0.25 ML O(fcc)/Ir(111)-(2×2), Co atom (bonded to 7 C, and to 2 Ir of the surface) of intact adsorbed CoCp(CO)2, coverage 0.98 per nm² by r2SCAN+rVV10 (remark: partly dissociated, with a bond stretched by over 18%; at best metastable, as a reacted form is lower; a bond of the surface opens) -> minimum bond distance r_min(Co–C) 1.98 angstrom, length of the longest cobalt–carbon bond 2.22 angstrom, minimum Co–Ir bond distance to the substrate 2.53 angstrom, max. Co-Ir bond length (adsorbate-substrate) 2.78 angstrom, height above the topmost non-hydrogen atom of the adsorbate-free surface 0.9 angstrom
the asymmetric 19.1° tilt grain boundary about [0001], (2 -3 1 0)/(1 -1 0 0) in hcp Ru by PBEsol + Landauer transport (remark: the same calculation in r2SCAN missed its lab check) -> resistance-area product 0.681 fΩ m², mean probability of electron backscattering into the (2 -3 1 0) grain for incidence from that grain 49.9 %, mean probability of electron backscattering into the (1 -1 0 0) grain for incidence from that grain 48.4 %, Landauer conductance per unit area 0.7213 ×10¹⁵ S/m²
hydrolysis of WO2(OH)–OWO2OH (a cluster mimicking WO3) at the W–O bond promoted by NH3(aq), 3 further explicit waters, etchant at 1 mol/L, hydrolysis by ωB97M-V/C-PCM//B3LYP-D4 (remark: this method missed its lab check; includes the metal's uptake of water; the metal may hold too few waters; forms with a further bridge, which can be much lower, were left out) -> G_rel of the reactant complex (RC) at 25 °C, with the infinitely separated reactants set to zero -111.6 kJ mol⁻¹, G(TS) − ΣG(isolated reactants) for W–O bond cleavage at 25 °C -50.6 kJ mol⁻¹, Gibbs free energy of the product complex relative to the separated reactants at 25 °C -53.7 kJ mol⁻¹
interstitial H in amorphous In-Zn oxide (In:Zn = 1:5), Fermi level at the conduction band minimum, against ½H2 by r2SCAN (remark: a learned potential made the glass; not checked against measurements) -> standard deviation of the formation energy over sites, charge state +1 0.19 eV, SD over sites of the formation energy E_f in the -1 charge state (non-hydride configurations excluded at -1) 0.36 eV
a-InGaZnO4 (low density, 5.53 g/cc), O atom (bonded to 3 Ga at 1.85 to 2.02 Å), defect-free, quenched sample 8 by HSE06 on r2SCAN geometries (remark: such values missed their lab check; a learned potential made the glass) -> ¹⁷O C_Q 5.60 MHz
hydroxylated α-Al2O3(0001) termination with 15.3 μ-OH/nm², surface O atom (bonded to H and 2 Al, and to Zr of the adsorbate; donating an H bond to O; 0.1 Å above the adsorbate-free surface's top heavy atom) beside intact adsorbed Zr(NMe2)4, coverage 0.73 per nm² by PBEsol ΔSCF on r2SCAN+rVV10 geometries (remark: its lab check passed, but had no case like this) -> O 1s core-level binding energy (CLBE, from the surface's pre-adsorption vacuum level, aligned to one measured peak) 535.66 eV, ΔEB(O 1s) relative to the substrate line 1.31 eV
the aqueous cleavage of the Si-C bond of Si(OH)3-CH2SiH3 (a cluster model of SiC or SiCO) by water, 2 further explicit waters, in pure water, direct path with no adduct by ωB97M-V/SMD//B3LYP-D4 (remark: this method missed its lab check; the change with temperature is unreliable) -> Gibbs energy of activation at 80 °C taken as the largest increase from the reactants or any preceding minimum 201.6 kJ mol⁻¹, log10 of the reaction rate per bond in 1/s from the Eyring equation for pure water at 80 °C -17.0, Gibbs energy of activation at 160 °C taken as the largest increase from the reactants or any preceding minimum 216.5 kJ mol⁻¹, log10 of the reaction rate per bond in 1/s from the Eyring equation for pure water at 160 °C -13.2
H-capped silicon (100)-(2×1) surface, one H on each atom of the dimers, reaction MoOF4 → MoOF3* + F* (opening one of the surface's Si-Si bonds), 1.18 nm² cell by r2SCAN+rVV10 -> d(Mo–Si) of the new bond in the product 2.60 angstrom, d(F–Si) of the new bond in the product 1.62 angstrom
gaseous Al(C5H6ClO2)3 (C5H6ClO2 has SMILES CC(=O)C(Cl)=C(C)[O-]), from the crystal with space group C2/c, 2 formula units per primitive cell by rev-vdW-DF2 -> dipole moment 0.20 D, d_avg(Al–O) 1.889 angstrom
the gas-phase dissociative ionization e⁻ + SnFBr3 → SnBr3 + F⁺ + 2 e⁻ by r2SCAN-D4//ωB97X-D3(BJ) (remark: not checked against measurements) -> thermochemical threshold at 0 K 21.98 eV
surface dissociation step TiHCl* + * → TiCl* + H* on N/Ti-terminated TiN(100) by harmonic transition-state theory on r2SCAN+rVV10//rev-vdW-DF2 (remark: the same calculation in rev-vdW-DF2 missed its lab check on barriers; the saddle has no imaginary mode on a rigid slab) -> log10 of the rate constant of the forward reaction in s⁻¹ at 200 °C -3.6, log10 of the rate constant of the forward reaction in s⁻¹ at 300 °C -0.7, log10 of the rate constant of the forward reaction in s⁻¹ at 400 °C 1.3, log10 of the reverse rate constant in s⁻¹ at 300 °C, per site at unit coverages 9.3
Hf2Si2O5N2 with an amorphous structure, reaction Si-O + HF → Si-F + H-O of one molecule with one Si-O bond, at one 1.68 Å bond picked as typical, with the attacked Si bonded to 2 O and 2 N, and the leaving O to 1 Si and 2 Hf at angles of 92° and 127° to the bond, with the molecule beside it, before it reacts by r2SCAN+rVV10 (remark: a learned potential made the glass) -> Bader charge on the attacked Si atom 3.15 e, Bader charge q(O) of the leaving atom -1.49 e, AIM charge on the fluorine atom from the reactant molecule -0.82 e, Bader charge on the transferred H atom 0.73 e